Calculated properties

r2SCAN predicts that Si₃N₄/Rh(111) interface with fcc Rh and a thin melt-quenched Si₃N₄ layer (48×10¹⁸ atoms/m² layer, arithmetic mean of 2 samples, lateral supercell area 100 Å²) (remark: a learned potential made the layer) has an avg. Rh-N bond length, deposit–substrate of 2.06 angstrom and an avg. Rh-Si bond length, deposit–substrate of 2.65 angstrom.